{"compound": "C2CuN2Se2", "space_group": "C2/m", "system": "at 0.5 GPa", "method": "DFT-LDA", "remark": "doubtful", "average DOS within approximately ±0.2 eV of the Fermi level [states/eV per atom]": 0.333, "maximum spin magnetic moment on a single atom [μ_B]": 0.000}